## Mg2In2Bi (space group P4/mbm)
r2SCAN+rVV10 results
resistivity times mean free path along worst axis: 15.2 ×10⁻¹⁶ Ω m²

## Ba2GeSi2 (space group #12)
r²SCAN results
states at the Fermi level per eV per atom of its element (Ba 5d): 0.37
states at the Fermi level per eV per atom of its element (Ge 4s): 0.077
states at the Fermi level per eV per atom of its element (Ge 4p): 0.23
states at the Fermi level per eV per atom of its element (Si 3p): 0.38

## TlIO4 (space group I41/a)
r²SCAN results
mean Bader basin volume (Tl): 28.6 Å³
mean Bader basin volume (I): 12.2 Å³
mean Bader basin volume (O): 17.4 Å³

## vanadium iridium boride V2IrB2 (space group #58)
r²SCAN results
bulk modulus: 297 GPa

## ordered Cs0.75K0.25F (space group #65)
r²SCAN results
nearest neighbours (K–F): 2.78 Å
nearest neighbours (Cs–F): 2.93 Å

## barium strontium magnesium selenide BaSrMgSe3 (space group #62)
r2SCAN + SOC results
valence spin splitting: 0.00 meV
valence spin splitting coefficient α: 0.00 eV Å
conduction spin splitting: 0.00 meV
conduction spin splitting coefficient α: 0.00 eV Å

## zirconium germanide ZrGe (space group #63)
r²SCAN results
elastic constant (C44): 45.3 GPa
elastic constant (C55): 138 GPa
elastic constant (C66): 61.9 GPa

## C16H14N4O4 (space group #2)
r2SCAN+rVV10 results
electron mass (at 25° from [01−1]): 10 m_e
electron mass (at 17° from c): 30 m_e